crystal; system; functional; remark; result
amorphous Ga-Zn oxide (Ga:Zn = 5:1); "Ga atom (bonded to 4 O; to 5 O without the defect; 3.32 Å from the defect) at interstitial H (charge -1; as a hydroxyl; nearest metals Zn at 2.5 Å, Ga at 2.5 Å, Zn at 2.6 Å, Ga at 2.8 Å and Ga at 3.0 Å)"; r²SCAN; "such values missed their lab check; a learned potential made the glass; metals trap two of the electrons"; "quadrupole coupling C_Q of ⁷¹Ga 18.3 MHz; field-gradient asymmetry η 0.69"
amorphous GaZnO_x (Ga/Zn = 1/1); "Ga atom (bonded to 4 O; 2.89 Å from the defect) at an O vacancy (charge +2; the missing O was bonded to 2 Ga and 1 Zn; nearest metals Zn at 1.5 Å, Ga at 2.1 Å, Ga at 2.9 Å, Zn at 3.1 Å and Ga at 3.3 Å)"; HSE06 on r²SCAN geometries; "such values missed their lab check; a learned potential made the glass; includes a lasting rearrangement of the glass"; quadrupole coupling C_Q of ⁷¹Ga -18.5 MHz